First-principles data

Within r2SCAN, Hf2ZrTi3N6 [C2/m] (-1.6% uniaxial strain along [100]) is found to have a density of states within about 0.4 eV of the Fermi energy of 0.381 states/eV per atom, an elastic strain energy of 3.425 meV atom⁻¹ and a uniaxial normal stress (compression negative) of -6.523 GPa. Within PBEsol, YRu2Si2 [Fmmm] (remark: doubtful: it relaxed to a cell whose proportions differ from the given one's by over 8%) is found to have a density of states within about 0.4 eV of the Fermi energy of 0.503 states/eV per atom and a largest normal-mode wavenumber at the simulation cell's Brillouin-zone center of 401.2 cm⁻¹. Within MS1, tetragonal Cr$_{8}$Al$_{3}$B [P422] is found to have a density of states within about 0.4 eV of the Fermi energy of 0.818 states/eV per atom. Within r2SCAN+rVV10, Hf2TiMnAl3 [P6mm] (remark: doubtful) is found to have a density of states within about 0.4 eV of the Fermi energy of 0.540 states/eV per atom, a near-E$_{F}$ spin polarization of 31.84 %, a maximum spin magnetic moment on a single atom of 3.385 Bohr magnetons and an energy of mixing ΔE$_{mix}$ (reference states: Hf$_{2}$Ti$_{2}$Al$_{3}$ and Hf$_{2}$Mn$_{2}$Al$_{3}$, both in space group P6/mmm) of -12.44 meV atom⁻¹. Hf2SnBiSb2 [Cm] was studied in BEEF-vdW, where its density of states within about 0.4 eV of the Fermi energy equals 0.415 states/eV per atom and its energy of mixing ΔE$_{mix}$ (reference states: Hf$_{2}$SnSb$_{3}$ and Hf$_{2}$SnBi$_{3}$, both in space group P$\bar{4}$m2) equals 17.31 meV atom⁻¹. Within rVV10, ZrTa3Si4Te4 [I4mm] (+2.4% biaxial strain in the (001) plane, other dimensions held) is found to have a density of states within about 0.4 eV of the Fermi energy of 0.402 states/eV per atom, an elastic strain energy of 15.69 meV atom⁻¹ and an average of the two in-plane principal stresses (tension taken as positive) of 4.452 GPa. Within TASK, orthorhombic Ag$_{3}$Sb [Pmmn] is found to have a density of states within about 0.4 eV of the Fermi energy of 0.179 states/eV per atom. trigonal NbSn$_{3}$S$_{8}$ [P$\bar{3}$m1] was studied in r2SCAN+rVV10, where its density of states within about 0.4 eV of the Fermi energy equals 0.286 states/eV per atom.